At the HISS level, a substitutional chlorine impurity (Cl_O) in amorphous In2O3 (on the site of a host O formerly bound to In (2.12 Å), In (2.15 Å), In (2.17 Å) and In (2.47 Å)) (remark: a learned potential made the glass; not checked against measurements; one site in one model) shows a Fermi level, counted upwards from the conduction band minimum, at which the ion takes two electrons and parts into a neutral O vacancy and a distant ion (charge +1) of 0.25 eV.
At the DD-PBE0 on HSE06 geometries level, Hf replacing Al complexed with Hf replacing Al (Hf_Al–Hf_Al) in AlN (charge +1, spin 1/2, about Cs symmetry, nucleus: Al with 4 N at 1.85 to 1.90 Å, 3.24 Å from the atom with the most spin) (remark: the isotropic part lacks core polarization) shows an isotropic ²⁷Al hyperfine coupling a of 13.3 MHz and an axial ²⁷Al hyperfine coupling b (A∥ = a + 2b) of 0.95 MHz.
At the DFT (r2SCAN) level, an H atom (of a hydroxyl; nearest O at 0.970 and 2.15 Å; its O has In at 2.21 Å (which has 6 O), In at 2.27 Å (5 O)) at interstitial H (charge -1; as a hydroxyl; nearest metals Zn at 2.3 Å, In at 2.5 Å, In at 2.7 Å, In at 2.8 Å and In at 2.9 Å) in amorphous InZnO_x (In/Zn = 2/1) (remark: such values missed their lab check, which had only other elements; a learned potential made the glass; it may ionize in a larger cell; metals trap two of the electrons, and in HSE06 such forms are almost never as stable as charge +1) shows a quadrupole coupling C_Q of ²H of 0.279 MHz and a field-gradient asymmetry η of 0.05.
According to ωB97M-V//ωB97X-D3(BJ), gaseous ScH(tBu) (name: (tert-butyl)hydridoscandium) (remark: not checked against measurements; spin-contaminated) has an adiabatic electron affinity of 0.63 eV.
According to harmonic transition-state theory on optB88-vdW//rev-vdW-DF2, the Al(CH3)2Cl* → Al(CH3)Cl* + CH3* step on a mixed Al/Ni-terminated NiAl(110) slab carrying 3.2 co-adsorbed CH2CHCH2 per nm² (slab cell with a surface area of 0.94 nm²) (remark: the same calculation in rev-vdW-DF2 missed its lab check on clean surfaces' barriers; the barrier may be too high, as the path starts above the reactants' lowest state; the saddle has no imaginary mode on a rigid slab; may be too fast, as any rise to the separated fragments isn't counted) has a log10 of the forward rate constant in s⁻¹ (200 °C) of 4.7, a log10 of the forward rate constant in s⁻¹ (300 °C) of 6.0, a log10 of the forward rate constant in s⁻¹ (400 °C) of 6.9 and a log10 of the reaction probability per collision from the gas (300 °C, if the layer doesn't block it) of -3.4.
According to B3LYP-D4/C-PCM, the fourth intermediate in the aqueous cleavage of the Si-O bond of Si(OSiH3)F2-OSiH3 (a cluster model of SiO2) by F⁻ (6 further explicit waters, etchant at 1 mol/L, associative path; at this point: adduct) has a Si-O distance (bond to the leaving group) of 1.913 Å.
According to DD-PBE0 on HSE06 geometries, As on Ga's site next to Ga on As's site in zinc-blende GaAs in F-43m (charge -1, spin 1/2, about C3v symmetry, nucleus: As with 3 Ga at 2.46 Å and 1 As at 2.52 Å, with the most spin, mean of 3 alike) (remark: this charge is never the stable one; the isotropic part lacks core polarization) has an isotropic ⁷⁵As hyperfine coupling a of 236 MHz and an axial ⁷⁵As hyperfine coupling b (A∥ = a + 2b) of 40.4 MHz.
According to r2SCAN molecular dynamics, one impact of a neutral 25 eV Ar atom on α-quartz SiO2(0001) with 9.7 geminal silanols per nm² after 9.7 OH per nm² were exchanged for F (incident along the surface normal, on a trajectory passing 1.19 Å from the F atom 1.3 Å above the top and 1.39 Å from the Si atom at the top, substrate at 0 K, depth measured down from the topmost host atom, negative above it) (remark: one trajectory, not a mean) has a gain in potential energy (at 1.2 fs) of -0.01 eV, a gain in potential energy (at 7.1 fs) of 0.10 eV, a gain in potential energy (at 13.1 fs) of 1.15 eV, a gain in potential energy (at 19.3 fs) of 4.68 eV, a gain in potential energy (at 20.7 fs) of 5.09 eV and a gain in potential energy (at 26.5 fs) of 3.31 eV.
At the DFT (r2SCAN) level, P63mc 4H-SiC with 1.56% substitution of C by Mg (7.6×10²⁰ cm⁻³) (supercell with periodic neutral dopants, hexagonal site, 4 nearest-neighbour Si, lattice vectors of the undoped host (r2SCAN), site symmetry m, scalar-relativistic (no SOC)) (remark: not checked against measurements; another form is close in energy, and other methods may prefer it) shows a shift on doping of the lowest level into which the conduction band edge splits (minority spin) of -1.341 eV, a spectral weight of the lowest level into which the conduction band edge splits (minority spin) of 9 %, a shift on doping of the second-lowest level into which the conduction band edge splits (minority spin) of 0.036 eV, a spectral weight of the second-lowest level into which the conduction band edge splits (minority spin) of 62 %, a shift on doping of the third-lowest level into which the conduction band edge splits (minority spin) of 0.241 eV and a spectral weight of the third-lowest level into which the conduction band edge splits (minority spin) of 12 %.
At the r2SCAN-D4//ωB97X-D3(BJ) level, the gas-phase ligand exchange Ta((CH3)3CN)(N(CH3)2)3 + SiH2Cl2 → Ta((CH3)3CN)(N(CH3)2)2Cl + SiH2ClN(CH3)2 (remark: not checked against measurements) shows a reaction enthalpy at 298 K of -73.2 kJ/mol.
According to r2SCAN+rVV10, the reaction Ca-O + NH3 → Ca-NH2 + H-O of one molecule with one Ca-O bond in non-crystalline CaMgSi2O6 (one representative 2.41 Å Ca–O bond, attacked Ca bonded to 7 O, leaving O bonded to 1 Si and 3 Ca at 98°, 101° and 161° to the bond, product state) (remark: a learned potential made the glass; other bonds change too; the attacked bond doesn't fully break) has a Bader charge of the attacked Ca of 1.60 e, a Bader charge of the leaving O of -1.46 e, a Bader charge of the molecule's N of -1.52 e and a Bader charge of the transferred H of 0.62 e.
According to r2SCAN+rVV10, wurtzite GaN with Ca on 8.33% of the cation sites and Ti on 8.33% of the cation sites ((0001) film at +2% biaxial strain, one quasi-random Ga40Ca4Ti4N48 cell, uniform polarization reversal through the layered hexagonal structure) has a volume per cation site (at the transition state) of 22.56 Å³, a c/a ratio (at the transition state) of 1.445 and a calculated band gap (at the transition state) of 1.8 eV.
At the harmonic transition-state theory on optB88-vdW//rev-vdW-DF2 level, the reaction Co(iPr-dad)2* → Co(iPr-dad)* + iPr-dad* on Co/Si-terminated CoSi2(110) (iPr-dad: 1,4-diisopropyl-1,4-diazabutadiene) (remark: the same calculation in rev-vdW-DF2 missed its lab check on barriers) shows a log10 of the forward rate constant in s⁻¹ (200 °C) of 4.1, a log10 of the forward rate constant in s⁻¹ (300 °C) of 5.3, a log10 of the forward rate constant in s⁻¹ (400 °C) of 6.2, a log10 of the backward rate constant in s⁻¹ (300 °C, per site at unit coverages) of -24.9 and a log10 of the reaction probability per collision from the gas (300 °C) of -0.1.
At the HSE06 on r2SCAN geometries level, Ni interstitial in a-HfSiO4 (total cell charge 0, mean over cells of the lowest-energy site) (remark: not checked against measurements; a learned potential made the glass) shows a solution energy (against a free Ni atom) of -1.68 eV.
According to r2SCAN molecular dynamics, a struck N lattice atom in Si2N2O (sinoite structure, c < b < a, PKA bonded to 3 Si, 200-atom supercell, 0 K, recoil along [0.24 -0.08 -1], 35° from the direction to a bonded neighbor, impact parameter 1.0 Å with the Si atom 1.4 Å ahead, single trajectory, PKA energy 24.8 eV) has a number of vacant N sites left of 1, a number of vacant O sites left of 0.00, a number of vacant Si sites left of 0.00, a number of atoms left out of place (interstitial, shifted or on another element's site) of 1, a number of atoms that took a like atom's site of 0.00 and a final distance of the struck atom from its site of 4.1 Å.
At the DFT (r2SCAN) level, Mo-site Bi in amorphous MoN (averaged over the different sites) (remark: not checked against measurements; a learned potential made the glass; only 1 site gave a value; sites were chosen for an easy hop of the host's atom) shows an activation energy of the vacancy hop relative to Mo's own (barrier difference less binding) of -3.16 eV.
According to DFT (r2SCAN), a Ga atom (bonded to 4 O; 3.18 Å from the defect) at an O vacancy holding one H (charge -1; as H on metal; the missing O was bonded to 1 In and 2 Ga; nearest metals Ga at 1.4 Å, Ga at 1.6 Å, In at 2.4 Å, Ga at 2.9 Å and Ga at 3.4 Å) in amorphous InGaO_x (In/Ga = 1/5) (remark: not checked against measurements; a learned potential made the glass; metals trap two of the electrons, and in HSE06 such forms are almost never as stable as charge +1; without the cell's charged background, about 0.2 eV higher per unit of positive charge; with the core hole its sign may differ) has an initial-state Ga 1s binding-energy shift (relative to its element's mean in the defect-free film) of -0.86 eV and an initial-state Ga 1s binding-energy shift (relative to the same atom without the defect) of -0.14 eV.
At the RPBE//r2SCAN+rVV10 level, the etch step (*Ge)(*GeH)2GeH + F(g) → (*Ge)(*GeH)2Ge• + HF(g) (F• taking H) on Ge(110) with one H on each top Ge atom (1.36 nm² slab cell) (remark: r2SCAN+rVV10 missed its lab check on barriers; a lower path may exist; no saddle was found; semilocal DFT tends to lower or remove radicals' barriers) shows an overall barrier (largest rise from any state to a later one, desorption included) of 0.04 eV.
At the DFT (r2SCAN) level, an O vacancy near the interface of amorphous SiO2 on β-Ga2O3(-201) (5.1 Å into the amorphous SiO2 from interface 1, total charge 0, reaction: Si-Si + H2 → Si-H + H-Si) (remark: one path at one site in one model; the reactants have a lower arrangement; not checked against measurements) shows a forward barrier of 1.74 eV and a reaction energy (final less initial state) of -0.80 eV.
At the r2SCAN on HSE06 geometries level, Cr replacing Ti (Cr_Ti) in anatase (TiO2) (charge state +2, S = 1, approximately Cs symmetry) (remark: a lower, rearranged state exists; the ground state is unsure) shows a net spin on all the Cr atoms of 1.04 electrons, a net spin on all the O atoms of 0.97 electrons and a net spin on all the Ti atoms of -0.01 electrons.
According to PBEsol + Landauer transport, the Σ27 (115)[1-10] symmetric tilt GB in fcc Cu containing Mo (occupying Cu lattice sites, 1.0 solutes per nm²) (remark: the same calculation in r2SCAN missed its lab check on pure metals' clean boundaries; may depend on the cell's size; what a magnetic solute adds depends strongly on the functional; the functionals differ on the solute's moment; may not be converged; the boundary changed form in its last relaxation; its magnetic state is unsure) has a specific resistance of one spin channel alone (spin up) of 0.846 fΩ m² and a specific resistance of one spin channel alone (spin down) of 0.846 fΩ m².
At the hybrid DFT (HSE06) level, Mo diffusing interstitially in 3C-SiC in F-43m, No. 216 (path: the lowest for long-range travel, charge +1) (remark: not checked against measurements) shows a lowest principal value of the saddle's elastic dipole less the ground state's orientation average (positive if it expands the crystal) of -3.1 eV, a middle principal value of the saddle's elastic dipole less the ground state's orientation average (positive if it expands the crystal) of -1.7 eV and a highest principal value of the saddle's elastic dipole less the ground state's orientation average (positive if it expands the crystal) of 5.9 eV.
According to r2SCAN+rVV10//rev-vdW-DF2, SiF3N(CH3)2 adsorbed on Si-terminated ZrSi2(021) (axes c < a < b) (remark: the same calculation in rev-vdW-DF2 missed its lab check) has an adsorption energy (negative if bound) of -0.54 eV and a formation energy (against CH4(g), NH3(g), SiH4(g), HF(g) and H2(g)) of -3.19 eV.
At the G0W0@ωB97X-D3(BJ)//ωB97X-D3(BJ) level, gaseous RuH2(PF3)2 (name: dihydridobis(trifluorophosphine)ruthenium) (remark: not checked against measurements) shows a binding energy of occupied level 7 (counted from the highest, with levels of like energy grouped) of 14.2 eV, a binding energy of occupied level 8 (counted from the highest, with levels of like energy grouped) of 15.8 eV, a binding energy of occupied level 9 (counted from the highest, with levels of like energy grouped) of 16.2 eV, a binding energy of occupied level 10 (counted from the highest, with levels of like energy grouped) of 17.3 eV, a binding energy of occupied level 11 (counted from the highest, with levels of like energy grouped) of 18.6 eV and a binding energy of occupied level 12 (counted from the highest, with levels of like energy grouped) of 19.4 eV.
At the PBEsol ΔSCF on r2SCAN+rVV10 geometries level, a surface Hf atom (bonded to 5 O, and to Cl of the adsorbate; 1.7 Å below the adsorbate-free surface's top heavy atom) beside reacted SiMe3Cl (split into C3H9Si (on O) and Cl (on Hf)) on pristine am-HfO2 surface (coverage = 0.84/nm2) (remark: its lab check passed, but had no case like this; one small patch, and a learned potential made the glass; other products may be lower; less sure for a transition metal in a compound) shows a core-level Hf 4f7/2 binding-energy shift (relative to the substrate's own line) of 0.22 eV.
At the HSE06 ΔSCF on r2SCAN+rVV10 geometries level, an O atom (bonded to H and O, and to Zn of the surface; donating an H bond to O; one of 2 alike) of intact adsorbed H2O2 on hydroxylated (0001) surface of wurtzite ZnO with 5.6 bridging OH groups per nm² (coverage = 0.92/nm2) (remark: not checked against measurements; the slab has an unscreened polarization field; at best metastable, as a reacted form is lower; a bond of the surface opens; less sure, as electrons probably drifted into a level that the hole pulls down) shows a core-level O 1s binding-energy shift (relative to O bonded to H and O in gaseous H2O2) of -5.00 eV.
At the PBEsol on r2SCAN geometries level, a single Cd impurity in porous organosilicate glass (SiCOH) with methyl groups numbering two-thirds of the Si atoms (ensemble mean over amorphous models, lowest-energy site in each) (remark: not checked against measurements; the glass is a bond-switching model) shows a transition level above valence band (+2/+1) of 1.38 eV and a transition level above valence band (+1/0) of 1.56 eV.
At the optB88-vdW//rev-vdW-DF2 level, the elementary step NH2N* + * → NHN* + H* on Rh(100) (remark: not checked against measurements) shows a reaction energy (each species adsorbed separately) of -0.62 eV.
According to hybrid DFT (HSE06), interstitial O in non-crystalline In-Zn oxide of metal ratio In:Zn = 1:2 (at a site where it rests at charge 0 as a peroxide ion, with O bonded to Zn at 1.97 Å, Zn at 2.08 Å, and O bonded to In at 2.13 Å, In at 2.23 Å, Zn at 2.42 Å) (remark: a learned potential made the glass; not checked against measurements, and a related check on crystals missed; a single hole may be bound too weakly; one site in one model; includes a lasting rearrangement of the glass) has an effective correlation energy U of -0.73 eV.
At the transition-state theory with Eckart tunneling on ωB97M-V//ωB97X-D3(BJ) level, the gas-phase conversion of WOCl3F to WOCl2F2 via protonolysis by HF with release of HCl (remark: this method missed its lab check on rates) shows a log10 of the reaction probability per collision (100 °C, high-pressure limit) of -7.1, a log10 of the reaction probability per collision (200 °C, high-pressure limit) of -6.5, a log10 of the reaction probability per collision (300 °C, high-pressure limit) of -6.1 and a log10 of the reaction probability per collision (400 °C, high-pressure limit) of -5.8.
According to hybrid DFT (HSE06), Al-Mo co-doped m-HfO2 (P21/c), 6.25 cat% Al and 3.12 cat% Mo (zero stress, one Hf29Al2MoO64 special quasirandom structure (SQS)) (remark: not checked against measurements) has a shortest edge of the pseudocubic cell of 5.100 Å, a middle edge of the pseudocubic cell of 5.124 Å and a longest edge of the pseudocubic cell of 5.313 Å.
According to r2SCAN+rVV10, a surface Ti atom (bonded to 3 N, and to O of the adsorbate; 0.7 Å above the adsorbate-free surface's top heavy atom) beside adsorbed atomic O on TiN(111), with a full layer of NH in the places of the next N (coverage 1.08 per nm²) (remark: an idealized termination; a bond of the surface opens) has a bond length Ti-N of 1.99 Å and a bond length Ti-O (to the adsorbate) of 1.64 Å.